Simulation summary

r2SCAN meta-GGA run on Ba2ScMg3Sn4 (P-4m2) finished: mean atomic volume = 29.8 Å3/atom
r2SCAN meta-GGA run on SrLa2Co (R-3m, #166) finished: CIELAB lightness L* = 78, CIELAB red-green coordinate a* = 3, CIELAB b* = 0.00, chroma in the CIE L*a*b* colour space = 3
r2SCAN meta-GGA run on NaTlPtO4 (Imma, #74) finished: Vzz at the Na nucleus = -0.61 ×10²¹ V/m², EFG asymmetry (Na) = 0.44, magnitude of the Na quadrupole coupling constant = 1.53 MHz, highest nuclear quadrupole resonance frequency of sodium = 0.792 MHz, Vzz at the Tl nucleus = 31.4 ×10²¹ V/m², EFG asymmetry (Tl) = 0.68
r²SCAN+rVV10 run on La4ON2 (R-3m) (remark: elastically unstable) finished: volumetric mass density = 6.72 g/cm3
r²SCAN+rVV10 run on Bi2MgF12 (P-1, #2) finished: bulk elastic modulus = 28 GPa
HSE06 hybrid DFT run on KLiTiSe3 (C2/c, #15) finished: calculated band gap Eg = 1.51 eV
r2SCAN meta-GGA run on Pd6CuSn (P4/mmm, #123) finished: real part of the relative permittivity at 633 nm = -7.4, imaginary part of the relative permittivity at 633 nm = 21
r²SCAN+rVV10 run on PdVTe4 (Cm, #8) finished: single-crystal elastic constant C46 = -11.6 GPa
r2SCAN meta-GGA run on MnFeAl2 (P4/mmm, #123) finished: maximum ρλ over the transport axes = 17.0 ×10⁻¹⁶ Ω m²
r2SCAN meta-GGA run on La5AgZn2 (Ibam) finished: occupation n_5d per La atom = 2.4, band center ε_5d − EF of occupied La states = -1.16 eV, occupation n_4f per La atom = 0.1, band center ε_4f − EF of occupied La states = -0.84 eV, occupation n_4d per Ag atom = 9.7, band center ε_4d − EF of occupied Ag states = -5.11 eV
r2SCAN meta-GGA run on BaAg2TiS4 (I222, #23) finished: electron effective mass me* along the c direction = 0.52 mₑ, me*[100] = 2.7 mₑ, electron effective mass along b = 3.0 mₑ
r2SCAN meta-GGA run on Mg3Ir2In2 (R-3m, #166) (remark: metallic, and in good metals electrons carry most of the heat) finished: Pugh ratio (K/G) = 3.64, P-wave velocity VP = 3.99 km s⁻¹, transverse wave speed cT = 1.79 km s⁻¹, mean sound velocity vm = 2.02 km s⁻¹, Debye characteristic temperature = 226 K, minimum lattice thermal conductivity = 0.60 W/m·K
r2SCAN meta-GGA run on Sc3CuGe3 (C2/m, #12) finished: Vzz at the Cu nucleus = 1.49 ×10²¹ V/m², EFG asymmetry (Cu) = 0.16, magnitude of the Cu quadrupole coupling constant = 7.91 MHz, highest nuclear quadrupole resonance frequency of copper = 3.97 MHz
r2SCAN meta-GGA run on Ca2Ir4AlGe3 (P-4m2, #115) finished: imaginary part of the dielectric constant due to interband transitions at 0.5 eV = 67, imaginary part of the dielectric constant due to interband transitions at 0.75 eV = 47, imaginary part of the dielectric constant due to interband transitions at 1 eV = 34, imaginary part of the dielectric constant due to interband transitions at 1.25 eV = 27, imaginary part of the dielectric constant due to interband transitions at 1.5 eV = 22, imaginary part of the dielectric constant due to interband transitions at 2 eV = 16
r²SCAN+rVV10 run on K2Cu2Cl5 (Ima2) finished: μ0M = 0.033 T, spin polarisation at the Fermi level = -82 %
r²SCAN+rVV10 run on Ba3YSb3 (C2/c) finished: convex hull distance ΔE_hull = 0.0 meV/atom, energy of cohesion = 4.11 eV/atom, volumetric mass density = 5.33 g/cm3, ΔHf (incl. SOC) = -1.340 eV/atom
r²SCAN+U run on C2/c ferrous metasilicate clinopyroxene finished: bulk elastic modulus = 83 GPa [expt.: bulk modulus = 113 GPa (clinoferrosilite, C2/c, single crystal, isothermal, third-order Birch-Murnaghan fit, high-pressure phase extrapolated to zero pressure, high-pressure single-crystal XRD)]
r2SCAN meta-GGA run on Ca3Rh2Ge4 (C2/m, #12) finished: mean atomic volume = 20.6 Å3/atom
r2SCAN meta-GGA run on Zr8Fe3Cu (C222) finished: ħω_p = 2.30 eV, vF,rms = 1.84 ×10⁵ m/s, λ × ρ0 = 19.9 ×10⁻¹⁶ Ω m², minimum plasma frequency = 2.18 eV, maximum plasma frequency = 2.51 eV, ρλ product along the best axis = 16.6 ×10⁻¹⁶ Ω m²
r²SCAN+rVV10 run on Y3BiTe2 (Immm, #71) finished: bulk elastic modulus = 65 GPa
r²SCAN+rVV10 run on Tl2Mn2InSe6 (C2/m, #12) finished: occupation n_6s per Tl atom = 1.8, band center ε_6s − EF of occupied Tl states = -5.02 eV, occupation n_6p per Tl atom = 1.1, occupation n_3d per Mn atom = 5.3, band center ε_3d − EF of occupied Mn states = -3.55 eV, occupation n_5s per In atom = 1.0
r2SCAN meta-GGA run on Zr3Fe2In3 (P-62m) finished: density of states at the Fermi level = 0.40 per eV per atom
r2SCAN meta-GGA run on Pd6Ag5S (Immm, #71) finished: volume-specific absorption cross-section σ_abs/V of a small sphere in H₂O (400–700 nm) = 20 μm²/μm³, volume-specific absorption cross-section σ_abs/V of a small sphere in H₂O (700–1350 nm) = 5.1 μm²/μm³
r2SCAN meta-GGA run on Pd3Cu3In2 (Pmmm, #47) finished: CIELAB lightness L* = 82, CIELAB red-green coordinate a* = 1, CIELAB b* = 6, chroma in the CIE L*a*b* colour space = 6
r2SCAN meta-GGA run on Ta3MnGa2C2 (P3m1, #156) finished: real part of the relative permittivity at 633 nm = 5.1, imaginary part of the relative permittivity at 633 nm = 20
r²SCAN+rVV10 run on RbYbGaTe3 (Cmcm) finished: mean net atomic charge of Rb from Bader analysis = 0.80 e, mean net atomic charge of Yb from Bader analysis = 1.52 e, mean net atomic charge of Ga from Bader analysis = 0.58 e, mean net atomic charge of Te from Bader analysis = -0.97 e
r2SCAN meta-GGA run on LaMgRuIn3 (Pmma) finished: maximum ρλ over the transport axes = 25.1 ×10⁻¹⁶ Ω m²
r2SCAN meta-GGA run on YMg6Zr (P-6m2) finished: average Bader volume per Y atom = 22.9 Å3, average Bader volume per Mg atom = 15.9 Å3, average Bader volume per Zr atom = 67.2 Å3
r2SCAN meta-GGA run on ordered BaMg0.5Zn1.5In2 (P-4m2, #115) finished: real part of the relative permittivity at 633 nm = -2.6, imaginary part of the relative permittivity at 633 nm = 19
r2SCAN meta-GGA run on MgHf3Ni8 (R3m) finished: mean atomic volume = 13.2 Å3/atom
r²SCAN+rVV10 run on C6H6N4O8 (P-1) finished: bulk elastic modulus = 18 GPa
r²SCAN+rVV10 run on PbHgCl4 (C2/c, #15) finished: Hg–Cl nearest-neighbor distance = 2.46 Å, Pb–Cl nearest-neighbor distance = 2.90 Å